First-principles data

Q: What does HISS give for a Ge_Ga substituent at a Ga dangling-bond site with three N back-bonds near the Si3N4/polar-Al0.25Ga0.75N interfaces (0.6 Å inside Al0.25Ga0.75N from interface 1, where its (0001) metal face meets Si3N4) (remark: one site in one model; a metastable level in HSE06; the carrier is trapped on other atoms nearby; the same calculation in HSE06 missed its lab check)?
A: The (0/-1) charge transition level above the VBM of Al0.25Ga0.75N is 4.55 eV.

Task: estimate the DFT (r2SCAN) result for an O vacancy near the interface of SiO2 on the polar faces of Al0.25Ga0.75N (amorphous SiO2 on Al0.25Ga0.75N(000-1) (N face), interface no. 2, 5.8 Å from the interface into the SiO2, site with 2 Si nearest neighbours) (remark: one site in one model; a metastable level in HSE06; a nearby site is lower; a lower state of another sort isn't counted; not converged with the cell's size; the same calculation in HSE06 missed its lab check).
Answer: (+2/+1) charge transition level above the VBM of Al0.25Ga0.75N 0.66 eV

Q: What does hybrid DFT (HSE06) give for an N vacancy with added H near the interface of Al2O3 on Al0.25Ga0.75N(0001) (1.5 Å into the Al0.25Ga0.75N from interface 1, the Ga face, (0001), of Al0.25Ga0.75N against Al2O3) (remark: one site in one model; one charge is only metastable; includes a wider rearrangement of the stack; its depth differs with its charge; this method missed its lab check)?
A: The (0/-1) charge transition level above the VBM of Al0.25Ga0.75N is 3.83 eV and the (0/-2) charge transition level above the VBM of Al0.25Ga0.75N is 3.74 eV.